triclinic La2AgAuO4 [P-1]; DD-r2SCANH; calculated band gap: 3.35 eV